First-principles data

formula  system  method  remark  result
amorphous SiO2 with 4.1 OH per nm²  reaction O-H* + MoO2Br2 → O-MoO2Br* + HBr at a full inhibitor layer of bis(dimethylamino)dimethylsilane (bound by SiMe2(NMe2)2 + H* → SiC4H12N* + C2H7N; 2.1 per nm²), less one molecule per cell,, 1.45 nm² cell  HSE06-D3(BJ)//r2SCAN+rVV10  not checked against measurements; a higher saddle may lie on the way; an unconfirmed saddle; one patch of a glass that a learned potential made; the reference layer relaxed to a lower form; the slab has a lower form  transition-state energy relative to the separated reactants -0.07 eV; surface reaction barrier starting from the adsorbed state 0.71 eV; increase in TS energy caused by the inhibitor, relative to the uninhibited surface, each at its best site -0.02 eV
amorphous Si3N4, surface groups: 4.3 NH2/nm² + 4.3 NH/nm²  reaction N-H* + Hf(MeCp)2Me(OMe) → N-Hf(MeCp)2(OMe)* + CH4 (Hf(MeCp)2Me(OMe) = methoxo(methyl)bis(methylcyclopentadienyl)hafnium) at a full inhibitor layer of acetic acid (bound by AcOH + NH2* → C2H3O2* + NH3; 4.3 per nm²), less one molecule per cell,, simulation cell cross-section 1.16 nm²  ωB97M-V//r2SCAN+rVV10  not checked against measurements; a spectator ligand has slipped on or left its metal; its edge-sharing tetrahedra may be unusually reactive; one patch of a glass that a learned potential made; the slab has a lower form  transition-state energy relative to the separated reactants 1.05 eV; surface reaction barrier starting from the adsorbed state 2.27 eV; increase in TS energy caused by the inhibitor, relative to the uninhibited surface, each at its best site 1.08 eV; reaction energy to the adsorbed products, relative to the separated reactants -1.11 eV; ΔE, separated reactants → separated products -1.08 eV